First-principles data

compound & space group & system & method & result \\
\hline
Ti$_{4}$Nb$_{2}$Mo & P$\bar{1}$ & - & DFT (r2SCAN) & cell parameter a 2.860 Å; lattice parameter b 6.951 Å; unit cell dimension c 7.000 Å; crystal density 6.569 g cm⁻³; mean NN distance 2.672 Å; minimum distance between any two atoms 2.618 Å \\
Sn$_{2}$GeSiO$_{8}$ & C2 & antimony on the tin site (Sb$_{Sn}$), 1-in-4 replacement & DFT-PBEsol & cell parameter a 6.743 Å; lattice parameter b 7.298 Å; unit cell dimension c 7.832 Å; mean distance between the dopant and its 4 nearest neighbours 1.987 Å \\